At the PBEsol+DMFT level, the (100) facet of tetragonal AlRu4Ti3 in I4/mmm (4.3 Å film) shows a highest long-lived on-site d-electron moment in the paramagnetic (PM) phase of 0.106 Bohr magnetons, a maximum instantaneous local moment of a d shell of 1.549 Bohr magnetons and a quasiparticle mass renormalisation of 1.156.
At the SOGGA level, the (100) surface of Y3Pt in Pnma (10.5 Å film) shows a computed electronic band gap of 0.00 eV.
According to r2SCAN meta-GGA, monoclinic Al2Pt7Ca3 in C2/m has a N(E) within ~0.4 eV of EF of 0.408 states/eV per atom.
At the DFT (PBEsol) level, the (110) facet of orthorhombic AgSr4 in Fdd2 (10.4 Å film) shows a vacuum work function of 2.61 eV.
According to HSE06 hybrid DFT, a neutral vacant Au site (6-fold site) in cubic Au5Y in F-43m (24-atom cell, Y-rich) (remark: doubtful: it includes the strain energy of another functional's geometry) has a ΔEf of -0.28 eV.
At the DFT (PBEsol) level, the (10-10) surface of MnHfSb2 in P-3m1 (6.9 Å film) shows a vacuum work function of 4.68 eV.
At the r2SCAN meta-GGA level, Na substituting for Ga in chalcopyrite CuGaS2 in I-42d (1 in 8) shows an a of 5.320 angstrom, a cell length c of 10.73 angstrom, a doped-site bond distance d_avg, averaged over the 4 nearest neighbours of 2.553 angstrom and a relative change in mean atomic volume of 2.188 %.
At the DFT (PBEsol) level, the (010) surface of HfAu5 in Cmmm (12.0 Å film) shows a surface energy γ of 1.12 J/m2.
At the r2SCAN meta-GGA level, the (100) facet of tetragonal NiCo2W in I4/mmm (3.6 Å film) shows an average nearest-neighbor distance of 2.416 angstrom, a geometric slab thickness excluding atomic radii of 1.948 angstrom and a closest atom–atom distance of 2.411 angstrom.
At the DFT-LDA level, the (11-20) facet of hexagonal CuNi2Ru in P-6m2 (7.7 Å film) (remark: doubtful: it includes the strain energy of another functional's geometry) shows a surface energy γ of 2.81 J/m2.
At the HSE12s level, the (101) surface of Ta3Mo in P4/nmm (9.4 Å film) shows a computed electronic band gap of 0.00 eV.
According to MACE-MPA-0 (machine-learned potential), Ba at the Sr position in monoclinic PtMg11Sr in C2/m (1 in 4) has a substitution energy E_sub of -0.01 eV.
At the r2SCAN+D3(BJ)-ATM+SOC level, a neutral Nb-on-W antisite in Nb2VWC3 in R3m (28-atom cell, from the pure elements) (remark: doubtful: it includes the strain energy of another functional's geometry) shows a ΔEf of -1.93 eV.
According to SCAN+rVV10, monoclinic Sn2GeZnO4 in Pm has a computed electronic band gap of 0.44 eV.
At the HSE06 hybrid DFT level, Zr at the Hf position (site 2 of 3) in orthorhombic TaHf3N4 in Pmm2 (1 in 12) shows a substitution energy E_sub of -0.20 eV.
According to HISS+SOC, the (100) facet of tetragonal SnPt2Y2 in P4/mbm (11.4 Å film) has a vacuum work function of 3.07 eV.
At the r2SCAN meta-GGA level, the (100) facet of tetragonal ordered Cd0.5Hg0.5S in P-4m2 (10.4 Å film) shows a VBM depth below vacuum of 5.95 eV.
At the PET-OMAD-S (machine-learned potential) level, the (111) surface of L12 YPd3 in Pm-3m (11.7 Å film) shows a surface energy γ of 1.41 J/m2.
At the r2SCAN meta-GGA level, neutral Mg on the La site in rhombohedral LaMg8Ca3 in R3m (48-atom cell) shows a mean radial displacement of the defect's first coordination shell (positive outward) of -0.035 angstrom and a maximum host-atom displacement Δr_max of 0.083 angstrom.
At the TASK level, the (11-20) facet of rhombohedral PrCsS2 in R-3m (4.2 Å film) shows a conduction band minimum below the vacuum level of 2.45 eV.
According to HSE06 hybrid DFT, the (010) facet of orthorhombic AgPtY in Cmcm (14.3 Å film) has a N(E) within ~0.2 eV of EF of 0.379 states/eV per atom.
According to MACE-MPA-0 (machine-learned potential), the (10-10) surface of CaLa2ZrO6 in R-3 (3.4 Å film) has a surface energy γ of 0.75 J/m2.
At the DFT (PBEsol) level, the (100) facet of tetragonal CoFe7 in I4/mmm (9.9 Å film) (remark: doubtful) shows a spin polarization around the Fermi energy of 7.28 %.
At the DFT (PBEsol) level, a (11-20)-cut slab of Ag3Pt (about 8 Å thick ({110} on the underlying cubic axes), with Cu for the outermost Ag) shows a computed electronic band gap of 0.00 eV.
According to r2SCAN meta-GGA, the (001) facet of tetragonal ordered InP0.2As0.8 in I4/mmm (14.0 Å film) has an average nearest-neighbor distance of 2.785 angstrom, a geometric slab thickness excluding atomic radii of 11.34 angstrom and a closest atom–atom distance of 2.739 angstrom.
At the r2SCAN+SOC level, the (10-10) facet of hexagonal Al3PtNb2 in P6_3/mmc (4.5 Å film) (remark: doubtful: it includes the strain energy of another functional's geometry) shows a surface energy γ of 2.15 J/m2.
According to DFT (PBEsol), tetragonal SnTi3C in P4/mbm has a formation energy from the elements of -0.68 eV atom⁻¹.
At the r2SCAN meta-GGA level, Gd substituting for Y (14-fold site) in La2Y2O in P4/mmm (1 in 12) (remark: doubtful: the cells may be in different spin or electronic states, so their differences needn't come from the stated change) shows a substitution energy E_sub of 0.15 eV.
At the HSE06 hybrid DFT level, a neutral vacant Ga site (site 2 of 3) in monoclinic AlGa3In4P8 in Pm (32-atom cell) shows a computed occupied-unoccupied gap of 0.000 eV.
At the DFT (PBEsol) level, a (110)-cut slab of Pd2Nb (about 9 Å thick) shows a computed electronic band gap of 0.00 eV.
According to PBEsol+SOC, stannite CFTS (remark: not the ground state) has a computed electronic band gap of 0.00 eV. Measurements on it find an optical gap of 1.33 eV (powder, solvothermal spheres 0.4-0.6 um, approximate value).
According to r2SCAN+D3(BJ), rhombohedral VSe2H in R3m has an optical absorption threshold at 10 per micron of 1.904 eV, a reflectance R at λ = 589 nm of 50.10 %, an index of refraction at 589 nm of 5.494, an imaginary refractive index (589 nm) of 1.366, an index of refraction at 193 nm of 1.129 and an imaginary refractive index (193 nm) of 1.742.